Computed values

Within r²SCAN with HSE06 band edges, substitutional magnesium on the aluminum site in GaAlO3 [Pna21] (Wyckoff position 4a (0.19, 0.16, 0.41)) (remark: further charges may be stable) is found to have a transition level ε(0/1-) measured from the VBM of 1.86 eV and a transition level ε(0/1-) measured down from the CBM of 3.42 eV.

Ge on Al's site next to Hf on Al's site in wurtzite AlN [P63mc] was studied in DFT-HSE06, where its transition level ε(2+/0) measured from the VBM equals 3.91 eV, its transition level ε(2+/0) measured down from the CBM equals 1.69 eV, its transition level ε(0/1-) measured from the VBM equals 4.73 eV, its transition level ε(0/1-) measured down from the CBM equals 0.87 eV, its transition level ε(1-/2-) measured from the VBM equals 5.35 eV and its transition level ε(1-/2-) measured down from the CBM equals 0.24 eV.